Simulation summary

[HSE06 hybrid DFT] Mo3SiO8 (space group P3m1): theoretical band gap = 2.30 eV